Calculated properties

binary-encounter-Bethe (BEB) theory on G0W0 levels//ωB97X-D3(BJ) gives gaseous PhPO3H2 (name: phenylphosphonic acid) (remark: not checked against measurements) a total electron impact ionisation cross-section at 70 eV of 21.5 Å², a total electron impact ionisation cross-section at 100 eV of 21.3 Å², a total electron impact ionisation cross-section at 200 eV of 17.4 Å², a total electron impact ionisation cross-section at 500 eV of 10.4 Å² and a total electron impact ionisation cross-section at 1000 eV of 6.35 Å².